Simulation summary

r²SCAN-L predicts that NiAgIn4 in P4/mmm (under 3 GPa pressure) has a density of states within about 0.2 eV of the Fermi energy of 0.374 states/eV per atom.